Computed values

Within rev-vdW-DF2, ring fragment cyclo[C(CH(CH3)2)CH2CH2CH(CH3)CHCH] adsorbed on the Ru(10-15) facet is found to have a minimum adsorbate–surface C–Ru distance of 2.14 Å and a longest carbon-carbon bond length in the adsorbate of 1.54 Å.